cubic copper (Fm-3m), surface step with line direction [010] on the (100) plane, no reconstruction, monolayer-high, from the (501) vicinal surface with 8.9 Å wide terraces / RPBE on rescaled PBEsol geometries (remark: such dipoles came out smaller than the few measured ones) / step-edge dipole p_step per unit cell along the step (positive if the work function drops): 0.099 D
cubic nickel monoaluminide (Pm-3m), step running parallel to [010] on Al-terminated (100) terraces, one-layer step without reconstruction, taken from a (501) vicinal with 14.3 Å terraces, most stable PBEsol edge at the centre of the chemical potential window, lowest coordination at Al (CN 8), 0.5 fewer Al per period along the step than bulk and terraces account for / PBEsol (remark: such dipoles came out smaller than the few measured ones) / step-edge dipole p_step per unit cell along the step (positive if the work function drops): -0.147 D